At the HSE06 level, InSbF6 in C2/m, no. 12 (-1.5% axial strain in the [100] direction) shows a computed minimum direct energy gap of 4.801 eV, a hole effective mass mh* harmonically averaged over directions of 1.052 mₑ, an elastic strain energy of 0.345 meV atom⁻¹ and a uniaxial stress (tension positive) of -0.337 GPa.
At the DSH level, SnC2N2Se2 in P-1, no. 2 (external pressure of 2 GPa) shows a computed minimum direct energy gap of 3.251 eV.